First-principles data

r2SCAN run on B8CdCo8Mg (space group P2_1/m) finished: ΔHf = -0.2 eV atom⁻¹
r2SCANh run on Sr2BiScO6 (space group P21/c) finished: volume per atom = 14 Å³/atom